DFT results

K2As3 (No. 69), neutral vacant As site (Va_{As}) (site 1 of 2), supercell of 30 atoms, under potassium-rich conditions by r²SCAN+D4 → formation enthalpy 0.33 eV
Pd5Sn (No. 65), neutral vacant Pd site (Va_{Pd}) (site 3 of 3), supercell of 36 atoms, under palladium-rich conditions by r2SCAN meta-GGA → formation enthalpy 1.18 eV
In5GaAs6 (No. 156), neutral vacant As site (Va_{As}) (site 3 of 6), 36-atom cell, chemical potentials of the pure elements by vdW-DF2 (remark: doubtful: it includes the strain energy of another functional's geometry) → formation enthalpy 0.99 eV
IrPd3Ni4Si8 (No. 8), neutral vacant Pd site (Va_{Pd}) (next to 2 Ni, 2 Pd and 6 Si), 32-atom cell, chemical potentials of the pure elements by r²SCAN+rVV10 (remark: doubtful: it includes the strain energy of another functional's geometry) → formation enthalpy 2.21 eV
Ga6PAs4Sb (No. 8), neutral vacant As site (Va_{As}) (site 4 of 4), 36-atom cell, chemical potentials of the pure elements by DFT-LDA (remark: doubtful: it includes the strain energy of another functional's geometry) → formation enthalpy 3.00 eV
MgCd2ZnSe4 (P-42m), neutral Se vacancy, 32-atom cell, from the pure elements by HSE06 hybrid DFT (remark: doubtful: it includes the strain energy of another functional's geometry) → formation enthalpy 3.13 eV
IrPdCuGa (No. 216), neutral vacant Ga site (Va_{Ga}), 32-atom cell, chemical potentials of the pure elements by r2SCAN meta-GGA → formation enthalpy 3.55 eV
SrTiPt2Al (No. 119), neutral Al-on-Ti antisite defect (Al_{Ti}), 25-atom cell, chemical potentials of the pure elements by r²SCAN+D3(BJ) → formation enthalpy -0.63 eV
MgCd2HgS4 (P3m1), neutral S-on-Hg antisite, 32-atom cell, from the pure elements by DFT-LDA (remark: doubtful: it includes the strain energy of another functional's geometry) → formation enthalpy 1.86 eV
Ga8As5Sb3 (No. 25), neutral vacant As site (Va_{As}) (site 3 of 4), 32-atom cell, chemical potentials of the pure elements by r2SCAN meta-GGA → formation enthalpy 3.61 eV
PdCu3 (No. 194), neutral H interstitial defect (H_{i}), supercell of 24 atoms, under palladium-rich conditions by r2SCAN meta-GGA → formation enthalpy 0.24 eV
TaMo (No. 99), neutral vacant Ta site (Va_{Ta}) (next to 8 Mo), supercell of 24 atoms, under tantalum-rich conditions by DFT (PBEsol) → formation enthalpy 4.85 eV